Compound & Symmetry & Method & Remark & Energy of formation [eV per atom] \\
\hline
cubic Mn$_2$FePb & No. 216 & RPA@PBEsol & not the ground state; doubtful: it includes the strain energy of another functional's geometry & 0.35 \\
tetragonal TaRu$_3$AlZn & No. 139 & DFT (LDA) & - & -0.39 \\
Ca4Zn2SbAsBi2 & Cm & r²SCAN+D3(BJ)-ATM & - & -0.93 \\
cubic TiIr$_6$Rh & No. 225 & PBEsol+SOC & doubtful: it includes the strain energy of another functional's geometry & -0.37 \\
monoclinic MnRh$_2$ & No. 12 & BLYP & not the ground state; doubtful: it includes the strain energy of another functional's geometry & -0.11 \\
monoclinic SiGe$_5$P$_6$ & No. 8 & DFT (r2SCAN) & doubtful: it includes the strain energy of another functional's geometry & -0.03 \\
orthorhombic MgGaAl & No. 74 & r²SCAN-L & - & -0.01 \\
rhombohedral Sr$_2$CdCu & No. 160 & hybrid DFT (HSE06) & doubtful: it includes the strain energy of another functional's geometry & -0.13 \\
InGaTe3 & P21/m & optB88-vdW & doubtful: it includes the strain energy of another functional's geometry & -0.20 \\
YPdCu2 & Fm-3m & DFT (r2SCAN) & - & -0.32 \\
YIrP & P-62m & DFT-PBEsol & - & -1.20 \\
trigonal CrCdInF$_6$ & No. 149 & r²SCAN+rVV10 & - & -2.58 \\